{"compound": "(010) orthorhombic MgZnO2 surface", "space_group": "Pmc21", "system": "top layer ZnO, then MgO, from the bulk band edges", "method": "r2SCAN", "CBM depth below vacuum [eV]": 3.99}
{"compound": "(130) orthorhombic SrCuScTe2S surface", "space_group": "Cmcm", "system": "top layer Cu, then SrS, from the bulk band edges", "method": "HSE06", "CBM depth below vacuum [eV]": 3.55}
{"compound": "(111) cubic SrCa3F8 surface", "space_group": "Pm-3m", "system": "top layer 4 F, then SrCa3, from the bulk band edges", "method": "HSE06", "CBM depth below vacuum [eV]": 0.30}
{"compound": "scheelite-type YVO4", "space_group": "I41/a", "system": "(101) surface, ending in Y over O, from the bulk band edges", "method": "r2SCAN", "CBM depth below vacuum [eV]": 2.95}
{"compound": "Rb2HgSnTe4", "space_group": "I-42m", "system": "(101) surface, ending in half a plane of RbSn over Te, from the bulk band edges", "method": "r²SCAN+rVV10", "CBM depth below vacuum [eV]": 3.78}
{"compound": "(100) monoclinic AgNb2PS10 surface", "space_group": "C2/c", "system": "top layer S, then 2 S, from the bulk band edges", "method": "r²SCAN+rVV10", "CBM depth below vacuum [eV]": 3.85}
{"compound": "(100) monoclinic SrVHTeO6 surface", "space_group": "P21/c", "system": "top layer SrHO, then O, from the bulk band edges", "method": "r2SCAN", "CBM depth below vacuum [eV]": 2.83}
{"compound": "Sr2MgWO6", "space_group": "I4/m", "system": "(001) surface, ending in half a plane of Sr2O2 over MgWO4, from the bulk band edges", "method": "r2SCAN", "CBM depth below vacuum [eV]": 0.74}
{"compound": "(0001) hexagonal SrRu2O6 surface", "space_group": "P63/mcm", "system": "top layer a half layer of Sr, then 3 O, from the bulk band edges", "method": "HSE06", "CBM depth below vacuum [eV]": 2.30}
{"compound": "(011) orthorhombic silver metasilicate surface", "space_group": "P212121", "system": "top layer a half layer of Ag, then Ag, from the bulk band edges", "method": "HSE06", "CBM depth below vacuum [eV]": 4.03}
{"compound": "(114) orthorhombic Ba3Cu2O5 surface", "space_group": "Immm", "system": "top layer Cu, then BaO, from the bulk band edges", "method": "HSE06", "CBM depth below vacuum [eV]": 2.53}
{"compound": "(101) tetragonal RbK2PdF5 surface", "space_group": "P4/mbm", "system": "top layer F, then F, RbPd (out of RbPdF) and F, from the bulk band edges", "method": "HSE06", "CBM depth below vacuum [eV]": 3.19}
{"compound": "(001) monoclinic BaNi2S4 surface", "space_group": "P21/m", "system": "top layer a half layer of BaS, then BaS, from the bulk band edges", "method": "HSE06", "CBM depth below vacuum [eV]": 2.70}
{"compound": "CsAl(NH2)4", "space_group": "P4/n", "system": "(100) surface, ending in H over NH, from the bulk band edges", "method": "r²SCAN+rVV10", "CBM depth below vacuum [eV]": 0.35}
{"compound": "(061) orthorhombic CdC10N2H8I2 surface", "space_group": "Cmmm", "system": "top layer 2 H (out of CdC2N2H4), then 2 H, a half layer of C8I2, CdC2N2H2 (out of CdC2N2H4) and 2 H, from the bulk band edges", "method": "HSE06", "CBM depth below vacuum [eV]": 3.11}
{"compound": "SrCaSiO4", "space_group": "P21/m", "system": "(001) surface, ending in Sr over O, from the bulk band edges", "method": "r2SCAN", "CBM depth below vacuum [eV]": -1.45}
{"compound": "(001) orthorhombic YAgSe2 surface", "space_group": "P212121", "system": "top layer Se, then YAg, Se and Se, from the bulk band edges", "method": "r2SCAN", "CBM depth below vacuum [eV]": 4.36}
{"compound": "(121) tetragonal SrAu2O4 surface", "space_group": "I41/a", "system": "top layer a half layer of Au, then O, from the bulk band edges", "method": "r2SCAN", "CBM depth below vacuum [eV]": 4.04}
{"compound": "(100) melilite-type Na2LiBe2F7 surface", "system": "top layer F, then Na, from the bulk band edges", "method": "r2SCAN", "CBM depth below vacuum [eV]": 1.66}
{"compound": "(001) monoclinic BaIr2Si9 surface", "space_group": "C2/c", "system": "top layer Si, then 2 Si, from the bulk band edges", "method": "r2SCAN", "CBM depth below vacuum [eV]": 4.05}
{"compound": "(11-20) rhombohedral CdAl4P4Se surface", "space_group": "R3m", "system": "top layer CdAl4P4Se, then CdAl4P4Se, from the bulk band edges", "method": "r2SCAN", "CBM depth below vacuum [eV]": 3.88}
{"compound": "(101) melilite-type Sr2ZnGe2O7 surface", "system": "top layer O (out of GeO), then Sr, O, O, Ge (out of GeO) and O, from the bulk band edges", "method": "HSE06", "CBM depth below vacuum [eV]": 2.13}
{"compound": "(001) orthorhombic tungstic oxide surface", "space_group": "Pbcm", "system": "top layer a half layer of O, then WO2, from the bulk band edges", "method": "HSE06", "CBM depth below vacuum [eV]": 5.85, "measured": "WO3 (P21/c): electron affinity = 6.4 eV"}
{"compound": "(100) tetragonal In2SeS2 surface", "space_group": "I41md", "system": "top layer a half layer of S, then In, from the bulk band edges", "method": "r²SCAN+rVV10", "CBM depth below vacuum [eV]": 3.98}
{"compound": "LaCuZr2N4", "space_group": "Cmcm", "system": "(001) surface, ending in half a plane of LaCuN over N, from the bulk band edges", "method": "r2SCAN", "CBM depth below vacuum [eV]": 2.74}
{"compound": "Ba2Cd(BO3)2", "space_group": "C2/m", "system": "(20-1) surface, ending in O over B, from the bulk band edges", "method": "HSE06", "CBM depth below vacuum [eV]": 1.34}
{"compound": "DyAlO3", "space_group": "Pnma", "system": "(100) surface, ending in 2 O over Dy, from the bulk band edges", "method": "r2SCAN", "remark": "4f levels left out", "CBM depth below vacuum [eV]": 0.72}
{"compound": "AgCdGaTe3", "space_group": "Cm", "system": "(010) surface, ending in AgCdGaTe3 over AgCdGaTe3, from the bulk band edges", "method": "r²SCAN+rVV10", "CBM depth below vacuum [eV]": 4.60}
{"compound": "(100) tetragonal Ba3Si4 surface", "space_group": "P42/mnm", "system": "top layer a half layer of Ba, then Si, from the bulk band edges", "method": "r2SCAN", "remark": "The ionisation energy lies outside the usual range, so it may be wrong", "CBM depth below vacuum [eV]": 1.63}
{"compound": "(110) K2NiF4-type C2S surface", "system": "top layer a half layer of O, then Ca2SiO2, from the bulk band edges", "method": "r2SCAN", "CBM depth below vacuum [eV]": 1.37}
{"compound": "(104) tetragonal Ir4Ge5 surface", "space_group": "P-4c2", "system": "top layer Ge, then Ge and Ge, from the bulk band edges", "method": "r2SCAN", "CBM depth below vacuum [eV]": 4.46}
{"compound": "(001) monoclinic Ba2V3O9 surface", "space_group": "P21", "system": "top layer O, then BaO, from the bulk band edges", "method": "HSE06", "CBM depth below vacuum [eV]": 2.93}